DFT-r2SCAN run on amorphous InGaZnO4, O atom (bonded to 1 In, 1 Ga and 2 Zn; 3.52 Å from the defect) at interstitial H (charge -1; as a hydroxyl; nearest metals Ga at 2.4 Å, In at 2.6 Å, Ga at 2.7 Å, Zn at 2.8 Å and In at 3.3 Å) (remark: not checked against measurements; a learned potential made the glass; it may ionize in a larger cell; metals trap two of the electrons, and in HSE06 such forms are almost never as stable as charge +1; without the cell's charged background, about 0.2 eV higher per unit of positive charge; with the core hole its sign may differ) finished: initial-state O 1s binding-energy shift (relative to its element's mean in the defect-free film) = 0.12 eV, initial-state O 1s binding-energy shift (relative to the same atom without the defect) = -0.38 eV